intermetallic Ir$_{4}$AgCu in No. 38 was studied in HISS+SOC, where its theoretical electronic band gap equals 0.0 eV.
Within r2SCAN, intermetallic MoW$_{3}$Rh$_{8}$ in No. 2 is found to have a theoretical electronic band gap of 0.0 eV.
the manganese platinum silicide MnPt$_{7}$Si$_{2}$ in No. 139 (uniaxially strained by -2% along [001]) was studied in PBEsol, where its theoretical electronic band gap equals 0.0 eV.
Within HSE06+D3, Br1 C1 N1 in No. 59 is found to have a theoretical electronic band gap of 6.5 eV.